| crystal | space group | method | bulk modulus [GPa] |
|---|---|---|---|
| melilite-type Ba2Ge2MgO7 | - | r²SCAN | 81 |
| Ba3Bi2O6 | I4/mmm, tetragonal | r2SCAN+rVV10 | 82 |
| Cu2PtSc3 | P-3m1, trigonal | r²SCAN | 113 |
| SiTi2 | I4/mmm, tetragonal | r²SCAN | 130 |